HSE06 gives Sc2AgAuAl2 (P3) (remark: doubtful) an energy of mixing from ScAuAl and ScAgAl in the P-62c structure of -3.953 meV/atom.